{"formula": "tetragonal Ga₈Mn₄Sc", "sg": "I4/mmm", "xc": "r2SCAN", "resistivity times mean free path along worst axis [×10⁻¹⁶ Ω m²]": 16.6, "spin polarisation of current [%]": 13}
{"formula": "Mg3Ga2", "sg": "Immm", "xc": "r2SCAN", "resistivity times mean free path along worst axis [×10⁻¹⁶ Ω m²]": 16.1}
{"formula": "Y5GaTe5", "sg": "C2/m", "xc": "r2SCAN+rVV10", "resistivity times mean free path along worst axis [×10⁻¹⁶ Ω m²]": 176}
{"formula": "orthorhombic In₁₁Pd₆La₅", "sg": "Cmmm", "xc": "r2SCAN", "resistivity times mean free path along worst axis [×10⁻¹⁶ Ω m²]": 75.8}
{"formula": "tetragonal ZnNiGe", "sg": "P4/nmm", "xc": "r2SCAN", "resistivity times mean free path along worst axis [×10⁻¹⁶ Ω m²]": 9.70}
{"formula": "orthorhombic Pd₃SrGe", "sg": "Imma", "xc": "r2SCAN", "resistivity times mean free path along worst axis [×10⁻¹⁶ Ω m²]": 22.4}
{"formula": "tetragonal Mg₁₁Ba", "sg": "I4₁/amd", "xc": "r2SCAN", "resistivity times mean free path along worst axis [×10⁻¹⁶ Ω m²]": 39.3}
{"formula": "orthorhombic Pd₂SrBa₂", "sg": "Immm", "xc": "r2SCAN", "resistivity times mean free path along worst axis [×10⁻¹⁶ Ω m²]": 46.5}
{"formula": "AgAl6", "sg": "P-1", "xc": "r2SCAN", "resistivity times mean free path along worst axis [×10⁻¹⁶ Ω m²]": 8.04}
{"formula": "tetragonal CoBa₃N₂F", "sg": "P4/mmm", "xc": "r2SCAN", "resistivity times mean free path along worst axis [×10⁻¹⁶ Ω m²]": 195}
{"formula": "tetragonal Al₂Ni₂Mg", "sg": "P4/mbm", "xc": "r2SCAN", "resistivity times mean free path along worst axis [×10⁻¹⁶ Ω m²]": 15.0}
{"formula": "TiNbPd", "sg": "P-3m1", "xc": "r2SCAN", "resistivity times mean free path along worst axis [×10⁻¹⁶ Ω m²]": 13.7}
{"formula": "orthorhombic AuZr₃O", "sg": "Cmcm", "xc": "r2SCAN", "resistivity times mean free path along worst axis [×10⁻¹⁶ Ω m²]": 26.4}
{"formula": "tetragonal Ru₅NbZr₂Si₂", "sg": "P4/mbm", "xc": "r2SCAN", "resistivity times mean free path along worst axis [×10⁻¹⁶ Ω m²]": 197}
{"formula": "monoclinic Au₂PtCa₂", "sg": "C2/m", "xc": "r2SCAN", "resistivity times mean free path along worst axis [×10⁻¹⁶ Ω m²]": 36.1}
{"formula": "Er2Ru3Si5", "sg": "Ibam", "xc": "r2SCAN", "resistivity times mean free path along worst axis [×10⁻¹⁶ Ω m²]": 140}